{"compound": "gallium arsenide (GaAs)", "space_group": "No. 216", "system": "ordered alloy with Si on 1 of 8 Ga sites, electrically neutral F-43m cell of Ga7SiAs8, shear loading along [11-2] on (111), fully relaxed apart from the imposed shear", "method": "RPBE", "true shear stress at a shear strain of 21% [GPa]": 3.43, "true shear stress at a shear strain of 24.5% [GPa]": 3.82, "true shear stress at a shear strain of 28% [GPa]": 4.13, "true shear stress at a shear strain of 31.5% [GPa]": 4.35, "true shear stress at a shear strain of 35% [GPa]": 4.50, "true shear stress at a shear strain of 38.5% [GPa]": 4.55}
{"compound": "Pd2Al3", "space_group": "P-3m1", "system": "D513 structure, in shear on (0001) along [-12-10], other stresses relaxed", "method": "RPBE", "remark": "the indices depend on the axes' setting, which may be turned 180° about c from the usual one", "true shear stress at a shear strain of 1.4% [GPa]": 0.83, "true shear stress at a shear strain of 3.5% [GPa]": 2.08, "true shear stress at a shear strain of 7% [GPa]": 4.07, "true shear stress at a shear strain of 10.5% [GPa]": 5.93, "true shear stress at a shear strain of 14% [GPa]": 7.34, "true shear stress at a shear strain of 15.8% [GPa]": 7.86}
{"compound": "NbAl3", "space_group": "I4/mmm", "system": "D022 structure, in shear on (110) along [1-10], other stresses relaxed", "method": "r²SCAN", "remark": "past the first instability in r2SCAN", "true shear stress at a shear strain of 19.2% [GPa]": 12.7, "true shear stress at a shear strain of 20.2% [GPa]": 12.8, "true shear stress at a shear strain of 21% [GPa]": 12.7, "true shear stress at a shear strain of 21.9% [GPa]": 12.6, "true shear stress at a shear strain of 22.8% [GPa]": 12.1, "true shear stress at a shear strain of 24.5% [GPa]": 11.0}
{"compound": "CSi", "space_group": "No. 216", "system": "shear plane (001), shear direction [100], remaining stresses zero", "method": "r²SCAN", "true shear stress at a shear strain of 1.4% [GPa]": 3.69, "true shear stress at a shear strain of 3.5% [GPa]": 9.17, "true shear stress at a shear strain of 7% [GPa]": 18.2, "true shear stress at a shear strain of 10.5% [GPa]": 26.9, "true shear stress at a shear strain of 14% [GPa]": 35.1, "true shear stress at a shear strain of 17.5% [GPa]": 42.7}
{"compound": "TiAl", "space_group": "P4/mmm", "system": "L10 structure, in shear on (001) along [100], other stresses relaxed", "method": "GGA-PBEsol", "true shear stress at a shear strain of 1.4% [GPa]": 1.68, "true shear stress at a shear strain of 3.5% [GPa]": 4.17, "true shear stress at a shear strain of 7% [GPa]": 8.09, "true shear stress at a shear strain of 10.5% [GPa]": 11.5, "true shear stress at a shear strain of 14% [GPa]": 14.1, "true shear stress at a shear strain of 17.5% [GPa]": 15.8}
{"compound": "Ni", "space_group": "No. 225", "system": "shear plane (111), shear direction [1-10], remaining stresses zero", "method": "GGA-PBEsol", "true shear stress at a shear strain of 1.4% [GPa]": 1.18, "true shear stress at a shear strain of 3.5% [GPa]": 2.88, "true shear stress at a shear strain of 7% [GPa]": 5.23, "true shear stress at a shear strain of 10.5% [GPa]": 6.75, "true shear stress at a shear strain of 12.2% [GPa]": 7.13, "true shear stress at a shear strain of 14% [GPa]": 7.22}
{"compound": "Cu-Sn compound Cu6Sn5", "space_group": "No. 15", "system": "η′-phase structure, axes b < c < a, β = 98°, in shear on (110) along [1-10], other stresses relaxed", "method": "r²SCAN", "true shear stress at a shear strain of 19.2% [GPa]": 5.46, "true shear stress at a shear strain of 21% [GPa]": 5.16}
{"compound": "Si", "space_group": "Fd-3m", "system": "ordered alloy with Te on 1 of 16 Si sites, neutral Si15Te cell of symmetry R3m, in shear on (111) along [11-2], other stresses relaxed", "method": "r²SCAN", "remark": "the structure may change to another form before the highest stress; the cell distorts with no load, and only one orientation of that was followed; a metastable form, as the cell has a lower one with no load", "true shear stress at a shear strain of 31.5% [GPa]": 6.80, "true shear stress at a shear strain of 35% [GPa]": 7.23, "true shear stress at a shear strain of 38.5% [GPa]": 7.50, "true shear stress at a shear strain of 42% [GPa]": 7.63, "true shear stress at a shear strain of 45.5% [GPa]": 7.61}